Ca3MgN (space group Pm-3m, #221), on the lattice of Sr3MgN
functional: optB88-vdW
density of states within about 0.2 eV of the Fermi level: 0.745 states/eV per atom

CaGeTe2 (space group R-3m, #166), at 2 GPa
functional: r²SCAN
lattice constant a: 4.308 Å
lattice constant c: 21.46 Å
density: 5.315 g/cm³
mean distance to the nearest neighbour: 3.031 Å
shortest distance from Ca to its first shell of neighbours: 3.133 Å
longest distance from Ca to its first shell of neighbours: 3.133 Å

Ag2BeS4Si (space group I-4, #82)
functional: r²SCAN
energy of formation: -0.68 eV/atom

Sc6SiSn2Te3 (space group C2/m, #12)
functional: HSEsol+SOC
calculated band gap: 0.00 eV

NbS3Se3Sn2 (space group P3m1, #156), at 2 GPa
functional: r²SCAN+D3(BJ)
lattice constant a: 3.618 Å
lattice constant c: 17.52 Å
density: 5.549 g/cm³
mean distance to the nearest neighbour: 2.584 Å
mean distance from the Nb site to its 6 nearest neighbours: 2.569 Å

Sc2Ag4Cu2B (space group I4/mmm)
functional: r²SCAN+SOC
density of states within about 0.2 eV of the Fermi level: 0.701 states/eV per atom

CaP4Pd2 (space group I4/mmm, #139), on the lattice of BaPd2P4
functional: HSE
remark: without LO-TO splitting
top optical phonon: 511 cm-1

BaSiF6 (barium hexafluorosilicate) (space group Fm-3m, #225)
functional: PBEsol+D3
mean electron mass: 0.53 m_e